Simulation summary

Ta$_2$O$_5$ (#12), +2% equibiaxial strain in (100), other strain components zero by DFT-PBEsol (remark: without LO-TO splitting) => highest phonon wavenumber at q = 0 (without LO–TO splitting) 942 cm-1
AlPtY$_2$ (#38) by DFT-r2SCAN => electronic density of states near the Fermi level (within about 0.2 eV) 0.909 states/eV per atom, avg. Fermi velocity v$_F$ 2.574 10⁵ m/s, direction-averaged Drude plasma frequency 2.857 eV, direction-averaged ρλ 18.76 10⁻¹⁶ Ω m²
Mo$_3$Nb$_5$ (#25) by optB88-vdW => electronic density of states near the Fermi level (within about 0.2 eV) 0.724 states/eV per atom
Co2FeGa (P4/mmm) by DFT-r2SCAN => calculated density 8.802 g/cm3, mean nearest-neighbor separation 2.462 Å, length of lattice vector a 3.985 Å, unit-cell parameter c 2.892 Å, ⟨d⟩ from the Ga site to its 8 NNs 2.462 Å
LaAuZnGa2 (I-4m2), on the lattice of LaCuZnGa2 by r2SCAN+D3(BJ)-ATM => electronic density of states near the Fermi level (within about 0.2 eV) 0.322 states/eV per atom
Al$_2$GaInSb$_4$ (#115), at 2 GPa by LAK => volume 31.1 Å³/atom
Sn$_4$GeSe$_6$ (#12) by GAM => calculated bandgap 0.00 eV
FrRb2Ag3P2 (R-3m) by DFT-HSE06 => volume 30.5 Å³/atom
K$_3$H$_2$F (#71), at 3 GPa by r2SCAN+D3(BJ) (remark: without LO-TO splitting) => highest phonon wavenumber at q = 0 (without LO–TO splitting) 821 cm-1
BeSrSbH (#156), ε_[0001] = +1.5%, uniaxial by SOGGA11 => lowest zone-center optical phonon frequency (negative if imaginary) 109.1 cm-1
ZrAgKF$_6$ (#149), at 5 GPa by DFT-HSE06 => volume 16.1 Å³/atom
PdCoSi$_4$ (#166) by WC => electronic density of states near the Fermi level (within about 0.2 eV) 0.178 states/eV per atom
W$_2$ZrHfGe$_2$ (#107) by DFT-HSE06 (remark: without LO-TO splitting) => highest phonon wavenumber at q = 0 (without LO–TO splitting) 260 cm-1
PdTl$_2$Cl$_3$Br (#38), ε_[001] = -0.8%, uniaxial by DFT-r2SCAN => ε(0) 11.7
NiRhY$_2$ (#123) by DFT-r2SCAN => heat of formation -0.61 eV atom⁻¹
Cu$_4$MgP$_2$ (#136), -2.4% (001) biaxial strain by SevenNet-0 (machine-learned potential) => volume 13.2 Å³/atom